amorphous InGaZnO4, In atom (bonded to 5 O at 2.04 to 2.41 Å), defect-free, quenched sample 2 by r²SCAN with semicore states (remark: such values missed their lab check, which had only other elements; a learned potential made the glass; the sign means little, as η is near 1) -> quadrupole coupling C_Q of ¹¹⁵In -223 MHz